## Al₂CoCu [Fm3̄m, no. 225]
PET-OMat-S (machine-learned potential) results
longitudinal wave velocity of the polycrystalline aggregate: 6.188 km s⁻¹
vt (polycrystal): 3.212 km s⁻¹
Debye temperature from elastic constants: 462.5 K

## Ni₅Ti [F4̄3m, no. 216]
EAM (force field) results
longitudinal wave velocity of the polycrystalline aggregate: 5.268 km s⁻¹
vt (polycrystal): 2.805 km s⁻¹
Debye temperature from elastic constants: 405.4 K

## zinc blende HgSe
SevenNet-0+D3(BJ) (machine-learned potential) results
longitudinal wave velocity of the polycrystalline aggregate: 2.725 km s⁻¹
vt (polycrystal): 0.987 km s⁻¹
Debye temperature from elastic constants: 107.9 K
measured: Debye temperature 153 K (sphalerite, 0 K)

## L12 TiPd3 [Pm-3m], on the lattice of TiZn3
MACE-MPA-0 (machine-learned potential) results
longitudinal wave velocity of the polycrystalline aggregate: 5.617 km s⁻¹
vt (polycrystal): 3.077 km s⁻¹
Debye temperature from elastic constants: 412.6 K